Computed values

Crystal & System & Method & Remark & Quadrupole coupling C_Q of ⁷¹Ga [MHz] & Field-gradient asymmetry η \\
\hline
InGaZnO4 in the amorphous phase & Ga atom (bonded to 5 O; to 4 O without the defect; 2.48 Å from the defect) at interstitial H (charge -1; as a hydroxyl; nearest metals Zn at 2.3 Å, Ga at 2.5 Å, Zn at 2.8 Å, Ga at 2.9 Å and Ga at 3.2 Å) & r²SCAN & such values missed their lab check; a learned potential made the glass; it may ionize in a larger cell; metals trap two of the electrons, and in HSE06 such forms are almost never as stable as charge +1; includes a lasting rearrangement of the glass & 29.8 & 0.42 \\